r2SCAN on HSE06 geometries run on alpha-Al2O3 (space group R-3c), N on O's site next to Zr on Al's site, charge -1, spin 1/2, about C1 symmetry, nucleus: Al with 6 O at 1.84 to 2.00 Å, 3.47 Å from the atom with the most spin (remark: the isotropic part lacks core polarization) finished: isotropic ²⁷Al HFCC = 25.3 MHz, ²⁷Al anisotropic hyperfine constant b (A∥ = a + 2b) = 1.39 MHz
DD-PBE0 on HSE06 geometries run on 2H-aluminum nitride, Zr_Al center, charge 0, spin 1/2, about Cs symmetry, nucleus: Al with 4 N at 1.85 to 1.90 Å, 3.25 Å from the atom with the most spin, mean of 2 alike (remark: the isotropic part lacks core polarization) finished: isotropic ²⁷Al HFCC = 5.35 MHz, ²⁷Al anisotropic hyperfine constant b (A∥ = a + 2b) = 0.73 MHz